DFT results

Ba₂SrAg (R3m, rhombohedral), neutral vacancy on the Sr sublattice (VSr), 28-atom cell, from the pure elements; vdW-DF-cx (remark: doubtful: it includes the strain energy of another functional's geometry); formation enthalpy 1.58 eV
Hf₄NbC₄ (I4/m, tetragonal), neutral vacancy on the C sublattice (VC), 36-atom cell, from the pure elements; DFT-PBEsol; formation enthalpy 1.91 eV
LaIrAl₆ (P4/mmm, tetragonal), neutral Ir antisite on the La site (IrLa), 32-atom cell, from the pure elements; SevenNet-l3i5 (machine-learned potential); formation enthalpy 2.89 eV
Y₂SSeH₂ (P3̄m1, trigonal), neutral vacancy on the H sublattice (VH), 54-atom cell, from the pure elements; DFT-HSE06; formation enthalpy 1.05 eV
Ag₅Cu₃ (P4̄m2, tetragonal), neutral vacancy on the Ag sublattice (VAg) (site 2 of 4), 32-atom cell, Cu-rich; SevenNet-0 (machine-learned potential); formation enthalpy 0.75 eV
Mg14SiSb (P-6m2), neutral Mg vacancy (next to 12 Mg), 32-atom cell, from the pure elements; SevenNet-0 (machine-learned potential); formation enthalpy 0.58 eV
YZnGa₅ (P4/mmm, tetragonal), neutral vacancy on the Ga sublattice (VGa) (11-fold site), 28-atom cell, from the pure elements; BEEF-vdW (remark: doubtful: it includes the strain energy of another functional's geometry); formation enthalpy 0.21 eV
MgY₂S₃ (P3̄m1, trigonal), neutral vacancy on the S sublattice (VS) (next to 3 Mg and 3 Y), 24-atom cell, from the pure elements; DFT-r2SCAN; formation enthalpy 4.68 eV
Cd₅S₂Se₃ (C2, monoclinic), neutral S antisite on the Se site (SSe) (site 2 of 2), 40-atom cell, from the pure elements; r2SCAN+D3(BJ)-ATM; formation enthalpy -0.20 eV
Al₇P₃As₃Sb (Imm2, orthorhombic), neutral vacancy on the Al sublattice (VAl) (site 3 of 7), 28-atom cell, from the pure elements; DFT-HSE06 (remark: doubtful: it includes the strain energy of another functional's geometry); formation enthalpy 4.05 eV
CuCoNiS₄ (Imma, orthorhombic), neutral vacancy on the S sublattice (VS) (next to 2 Co, 1 Cu and 1 Ni), 28-atom cell, from the pure elements; DFT (LDA) (remark: doubtful: it includes the strain energy of another functional's geometry); formation enthalpy 2.28 eV
Sn₃Si₁₃ (Cm, monoclinic), neutral Sn antisite on the Si site (SnSi) (site 3 of 13), 48-atom cell, Sn-rich; PET-MAD-S 1.6 (machine-learned potential); formation enthalpy 0.28 eV